Calculations on gaseous Fe(C4H6) (name: (butadiene)iron) with G0W0@ωB97X-D3(BJ)//ωB97X-D3(BJ) (remark: not checked against measurements) yield an ionization energy of occupied level 1, counted from the highest, degenerate levels grouped of 6.9 eV, an ionization energy of occupied level 2, counted from the highest, degenerate levels grouped of 7.4 eV, an ionization energy of occupied level 3, counted from the highest, degenerate levels grouped of 7.8 eV, an ionization energy of occupied level 4, counted from the highest, degenerate levels grouped of 8.2 eV, an ionization energy of occupied level 5, counted from the highest, degenerate levels grouped of 9.3 eV and an ionization energy of occupied level 6, counted from the highest, degenerate levels grouped of 10.2 eV.